Computed values

[HSE06] RbSc5Se8 (C2/m, No. 12): computed energy band gap = 1.99 eV
[BEEF-vdW] HfNb2MoC4 (0 1 0) (C2/m, No. 12), film 7.9 angstroms in thickness: WF = 4.03 eV
[r²SCAN] Ca5Ir3O12 (P-62m), Cl substituting for O (4-fold site), 1 in 24: unit cell dimension a = 9.434 angstrom, cell length c = 3.209 angstrom, doped-site bond distance d_avg, averaged over the 2 nearest neighbours = 2.390 angstrom, relative change in mean atomic volume = 2.391 %
[r²SCAN] Sr2MoAlO6 (Fm-3m): N(E) within ~0.4 eV of E_F = 0.282 states/eV per atom, spin polarisation near the Fermi level = 95.58 %, largest single-site spin moment (m_max) = 0.652 Bohr magnetons
[TM] Zr6In4AlGa (I4/mmm): computed energy band gap = 0.00 eV
[r2SCAN+D4] RbCdInCl6 (P312, No. 149), neutral vacant Cl site, 27 atoms per supercell, pure elements as reference (remark: doubtful: it includes the strain energy of another functional's geometry): energy of formation = 3.30 eV
[r²SCAN] Pt2B (Fddd), (010) surface, 6.4 Å film (remark: doubtful): N(E) within ~0.2 eV of E_F = 0.365 states/eV per atom
[HISS] RuRh, slab cut parallel to the (10-11) plane, approximately 9 Å in thickness, {20-21}-oriented in the parent hexagonal frame, platinum in place of the outermost rhodium: WF = 5.07 eV
[r2SCAN+SOC] Zr3Ga5 (1 1 0) (Cmcm, No. 63), film 11.0 angstroms in thickness: WF = 4.24 eV
[r²SCAN] RbCaCl3 (rubidium calcium trichloride) (R3c, No. 161), (11-20) face, film 11.3 angstroms in thickness: ionisation energy = 7.39 eV
[PBEsol+D3] ordered In0.5Ga0.5S (C2/m, No. 12): hole conductivity effective mass (directional harmonic mean) = 0.325 m_e
[mBEEF] Cu3Au-type MgPt3: N(E) within ~0.4 eV of E_F = 0.720 states/eV per atom
[HSE06] TiPtAu (1 1 0) (P4/nmm, No. 129), film 9.5 angstroms in thickness: computed energy band gap = 0.00 eV
[SevenNet-0 (machine-learned potential)] SrIrZn2 (R-3m): G_H = 15.60 GPa, VRH Young's modulus = 43.53 GPa, elastic modulus C11 = 120.1 GPa, elastic modulus C12 = 75.12 GPa, elastic modulus C13 = 42.32 GPa, elastic modulus C33 = 87.51 GPa
[PBEsol] MnAuO3 (1 0 0) (P2_1/m, No. 11), film 4.4 angstroms in thickness (remark: not the ground state): surface energy per unit area = 0.50 J/m²
[r2SCAN+SOC] NbIr3 (P63/mmc), (0001) surface, 8.9 Å film: surface energy per unit area = 2.78 J/m²